compound; space group; system; functional; remark; result; lab value
BaCoS2O8; R-3; neutral vacant Co site, 48-atom simulation cell; Hartree-Fock; -; calculated gap between filled and empty levels 0.000 eV; -
Mg6ZnAl; P-6m2; Sn substituting for Al, 1 in 6; GGA-PBEsol; -; substitution energy -0.48 eV; -
Ru4Al3B2; P4/mmm; Ga incorporated on the Al sublattice (next to 2 Al, 4 B and 8 Ru), 1-in-12 replacement; GGA-PBEsol; -; substitution energy 1.21 eV; -
NiCu5; Amm2; (010) face, 5.0 Å thick layer; r2SCAN meta-GGA; -; surface energy 1.96 J/m²; -
TiTlSn; P21/m; -; PET-OMat-S (machine-learned potential); -; volume 24.7 Å³ per atom; -
zinc-blende InP; F-43m; Hf substituting for In, 1 in 16; DD-RSH-CAM; doubtful: the moment doesn't fit the electron count, so bands are partly filled on this k-mesh; "calculated widest gap near the Fermi level 1.316 eV; calculated gap between filled and empty levels 0.000 eV; net spin moment of the cell 0.750 μB; largest spin moment on one atom 0.313 μB"; undoped InP (sphalerite, F-43m): band gap = 1.35 eV (at Γ)
Ni3Sn2; R-3m; (10-11) face, 17.6 Å thick layer; GGA-PBEsol; -; work function 4.54 eV; -
HfNiGe2; P4/nmm; (100) surface, 7.6 Å film; r2SCAN meta-GGA; -; density of states within about 0.2 eV of the Fermi level 0.586 states/eV per atom; -
HfTa2NbC4; R3m; -; r2SCAN meta-GGA; -; density of states within about 0.2 eV of the Fermi level 0.278 states/eV per atom; -
NaZnAsO4; I-4; (100) face, 10.2 Å thick layer; r2SCAN meta-GGA; -; surface energy 0.67 J/m²; -
VCr3; Cmcm; (010) face, 8.0 Å thick layer; PET-OMat-S (machine-learned potential); -; surface energy 3.09 J/m²; -
Sr2Zr2Sb2OF2; I4/mmm; -; GGA-PBEsol; -; "elastic constant C33 68.38 GPa; elastic constant C44 39.24 GPa; Poisson's ratio (Hill average) 0.309; longitudinal speed of sound in a polycrystal 4.335 km/s; transverse speed of sound in a polycrystal 2.278 km/s; elastic Debye temperature 275.4 K"; -
MgZnVO4; Imma; -; HSE06 hybrid DFT; -; net moment 0.14 μB per atom; -
Hf6PdIn2; P-62m; neutral H interstitial, 27-atom cell, chemical potentials of the pure elements; PET-OMAD-S (machine-learned potential); -; defect formation energy -0.88 eV; -
CoPt2Ni4; R3m; -; EAM (force field); -; "shear modulus (Hill average) 60.98 GPa; Young's modulus (Hill average) 164.6 GPa; elastic constant C11 277.8 GPa; elastic constant C12 143.9 GPa; elastic constant C13 125.9 GPa; elastic constant C33 299.5 GPa"; -
ScTe; P4/nmm; (110) face, 8.4 Å thick layer; HSE06 hybrid DFT; -; density of states within about 0.2 eV of the Fermi level 0.283 states/eV per atom; -